Computed values

Im-3m Nb(110) on R-3m KDyS2(10-14) by r2SCAN+rVV10 → shortest distance across 2.53 Å, interface dipole 1.99 eV
film of tetragonal ScPO4(100) on cubic Si(111) by r2SCAN+rVV10 → shortest distance across 1.83 Å